First-principles data

- hexagonal Hf₃C (space group P6₃22, no. 182): r²SCAN elastic stiffness constant C33 274.4 GPa, elastic stiffness constant C44 59.93 GPa, Poisson's ratio (Voigt–Reuss–Hill average) 0.297, longitudinal sound velocity v_l (polycrystalline) 4.405 km s⁻¹, transverse acoustic velocity v_T in polycrystalline form 2.365 km s⁻¹, elastic Debye temperature θ_D 299.7 K
- tetragonal Co₂NiAg (space group I4/mmm, no. 139): r²SCAN elastic stiffness constant C33 236.0 GPa, elastic stiffness constant C44 83.41 GPa, maximum site-projected spin moment 2.039 Bohr magnetons
- V4Mo4Cr (space group I4/mmm): PBEsol elastic stiffness constant C33 429.8 GPa, elastic stiffness constant C44 69.28 GPa, Poisson's ratio (Voigt–Reuss–Hill average) 0.330, longitudinal sound velocity v_l (polycrystalline) 6.552 km s⁻¹, transverse acoustic velocity v_T in polycrystalline form 3.297 km s⁻¹, elastic Debye temperature θ_D 459.4 K
- tetragonal RhNiAl₂ (space group P4/mmm, no. 123): HSE06 elastic stiffness constant C33 224.2 GPa, elastic stiffness constant C44 119.1 GPa, Poisson's ratio (Voigt–Reuss–Hill average) 0.297
- hexagonal Hf₃Zr₃GaSb₂ (space group P-62m, no. 189): PBEsol elastic stiffness constant C33 169.7 GPa, elastic stiffness constant C44 77.72 GPa, Poisson's ratio (Voigt–Reuss–Hill average) 0.277, longitudinal sound velocity v_l (polycrystalline) 4.670 km s⁻¹, transverse acoustic velocity v_T in polycrystalline form 2.594 km s⁻¹, elastic Debye temperature θ_D 312.1 K
- tetragonal LaAu₂GaSi (space group P4/nmm, no. 129): PBEsol elastic stiffness constant C33 139.7 GPa, elastic stiffness constant C44 63.83 GPa, Poisson's ratio (Voigt–Reuss–Hill average) 0.319, longitudinal sound velocity v_l (polycrystalline) 4.049 km s⁻¹, transverse acoustic velocity v_T in polycrystalline form 2.087 km s⁻¹, elastic Debye temperature θ_D 257.7 K
- tetragonal Ga₂SiTe (space group I-42d, no. 122): r²SCAN elastic stiffness constant C33 92.73 GPa, elastic stiffness constant C44 44.76 GPa, Poisson's ratio (Voigt–Reuss–Hill average) 0.243, longitudinal sound velocity v_l (polycrystalline) 4.695 km s⁻¹, transverse acoustic velocity v_T in polycrystalline form 2.737 km s⁻¹, elastic Debye temperature θ_D 306.0 K
- tetragonal Ta₂Mo (space group P4/mmm, no. 123): PBEsol elastic stiffness constant C33 345.4 GPa, elastic stiffness constant C44 59.01 GPa, Poisson's ratio (Voigt–Reuss–Hill average) 0.360, longitudinal sound velocity v_l (polycrystalline) 4.636 km s⁻¹, transverse acoustic velocity v_T in polycrystalline form 2.168 km s⁻¹, elastic Debye temperature θ_D 284.0 K